Calculated properties

HfZrAs2 (P-6m2); MACE-MPA-0 (machine-learned potential); shear modulus (Hill average): 72.36 GPa; Young's modulus (Hill average): 179.1 GPa; elastic constant C11: 177.7 GPa; elastic constant C12: 52.83 GPa; elastic constant C13: 95.02 GPa; elastic constant C33: 200.8 GPa
Al$_{2}$N$_{5}$Sc$_{2}$Y (#160), C-for-N substitution (site 5 of 5), 6.67% C; r2SCAN+rVV10; theoretical widest gap near the Fermi level: 0.571 eV; theoretical gap between filled and empty levels: 0.000 eV
Al$_{5}$AsP$_{4}$ (#82), neutral Al-on-As antisite defect, 40-atom cell, from the pure elements; MACE-MPA-0+D3(BJ) (machine-learned potential); defect formation energy: 2.98 eV
6H-CdI$_{2}$ (#156), Se-for-I substitution (site 3 of 6), 16.7% Se; DFT (LDA); net spin moment of the cell: 1 μB; largest spin moment on one atom: 0.433 μB
GeO$_{8}$Si$_{3}$ (#65), neutral Si vacancy (site 2 of 2), 24-atom cell, from the pure elements; MACE-MPA-0 (machine-learned potential); defect formation energy: 13.33 eV
AgCuSn (#139), Au-for-Cu substitution, 25% Au; DFT-PBE; density of states within about 0.4 eV of the Fermi level: 0.349 states/eV per atom
AlCu$_{2}$InO$_{4}$ (#164), neutral In vacancy, 32-atom cell; DFT-PBE (remark: doubtful); net spin moment of the cell: 3 μB
Cs2NiO2 (I4/mmm), neutral Cs vacancy, 25-atom cell, from the pure elements; DFT-PBEsol; defect formation energy: 3.06 eV
Bi$_{4}$S$_{5}$Se (#6); PBE+D3(BJ); bulk modulus: 37 GPa
4H-CSi (#186); DFT-PBEsol; lattice constant a: 3.078 Å; lattice constant c: 10.07 Å; density: 3.223 g/cm³; mean distance to the nearest neighbour: 1.884 Å; shortest distance between two atoms other than H: 1.883 Å [experiment: a = 3.08 Å (4H, may contain about 1 at% Al, X-ray diffraction), density = 3.18 g/cm³ (4-layer polytype, ceramic, sintered, mixed 4H/6H, powder with 0.38 wt% O)]
Cd$_{2}$MgS$_{3}$TeZn (#6); DFT-r2SCAN; volume: 25.5 Å³ per atom
GaLi$_{2}$, film, in (010) orientation,, about 9 Å thick, with Cd for the outermost Li; DFT-PBEsol; mean distance to the nearest neighbour: 2.681 Å; height between the outermost atoms: 8.410 Å; distance from a replaced site to the nearest atom of the rest of the film: 2.807 Å
YNbO4 (P2/c), (001) surface, 10.5 Å film; DFT-PBE (remark: doubtful: it includes the strain energy of another functional's geometry); surface energy: 0.75 J/m²
F$_{4}$PbSr (11$\bar{2}$0) surface (#166), 8.3 Å film; DFT-PBEsol; electron affinity: 1.38 eV
Se$_{8}$WZr$_{3}$ (#25); GFN1-xTB (tight binding) (remark: doubtful: it relaxed to a cell whose proportions differ from the given one's by over 8%); volume: 22.6 Å³ per atom
Cu2InScO4 (P-3m1), (11-20) surface, 8.1 Å film; SevenNet-l3i5 (machine-learned potential); surface energy: 0.85 J/m²
PbHfO3 (Pnma), (001) surface, 5.8 Å film; DFT (LDA); ionization potential: 5.56 eV
Au3AgIn (P3m1), (11-20) surface, 9.2 Å film; DFT-r2SCAN; theoretical band gap: 0.00 eV
AgCs$_{2}$F$_{6}$Y (#225), neutral Y vacancy, 40-atom cell; MS2 (remark: doubtful: the moment doesn't fit the electron count, so bands are partly filled on this k-mesh); net spin moment of the cell: 2.826 μB; largest spin moment on one atom: 0.586 μB
Hf$_{2}$S$_{4}$Se$_{2}$V (#8), two-dimensional structure, 2 layers; PBE+D3(BJ); density of states within about 0.2 eV of the Fermi level: 0.482 states/eV per atom; spin polarisation near the Fermi level: 86.41 %; largest spin moment on one atom: 1.095 μB
CuNaSe (100) surface (#129), 8.1 Å film; DFT-PBEsol; surface energy: 0.44 J/m²
ZrTiVN3 (P3m1); DFT-PBEsol; lattice constant a: 3.037 Å; lattice constant c: 7.377 Å; density: 6.538 g/cm³; mean distance to the nearest neighbour: 2.117 Å; shortest distance between two atoms: 2.078 Å
ReMo3S8 (No. 25), neutral Va_S defect (site 2 of 4), vs. pure elements, 24 atoms/cell; PBE+D3(BJ); defect formation energy: 1.98 eV
CHfN$_{2}$Ti$_{2}$ (#156), vanadium-for-Ti substitution (next to 3 C and 3 N), 12.5% V; DFT-PBEsol; density of states within about 0.4 eV of the Fermi level: 0.367 states/eV per atom
HgZnS2 (P3m1), Ag substituting for Hg (site 1 of 2), 1 in 8; DFT-PBEsol; substitution energy: 0.53 eV
TiSiC2 (P63mc); SevenNet-0 (machine-learned potential); energy of formation: -0.27 eV per atom
Al$_{2}$AsP (#166), neutral P-on-Al antisite defect, 52-atom cell, from the pure elements; PBE+D3(BJ) (remark: doubtful: it includes the strain energy of another functional's geometry); defect formation energy: 0.99 eV
As$_{3}$Ge (#229); DFT-PBE (remark: doubtful); density of states within about 0.4 eV of the Fermi level: 0.393 states/eV per atom
Mg$_{6}$SiSn$_{2}$ (#71); DFT-PBEsol; density: 3.164 g/cm³; mean distance to the nearest neighbour: 2.796 Å; lattice constant a: 4.674 Å; lattice constant b: 6.607 Å; lattice constant c: 13.98 Å; mean distance from Sn to its 8 nearest neighbours: 2.899 Å
N$_{3}$TaW$_{2}$ (#155), Bi-for-Ta substitution, under +2% of biaxial strain in the (0001) plane, 1 in 4; DFT-r2SCAN (remark: doubtful: it includes the strain energy of another functional's geometry); substitution energy: 6.36 eV
HfS$_{2}$Se$_{2}$Ta, two-dimensional structure; DFT-PBE; lattice constant a: 3.558 Å; lattice constant b: 6.182 Å; mean distance to the nearest neighbour: 2.541 Å; height between the outermost atoms: 3.321 Å; mean distance from Se to its 3 nearest neighbours: 2.644 Å
CaF$_{2}$ (311) surface (#225), 9.7 Å film; DFT-PBE; ionization potential: 7.35 eV [experiment: CaF2 (Fm-3m): ionisation energy = 11.96 eV (printed as work function, Fermi energy plus half the gap)]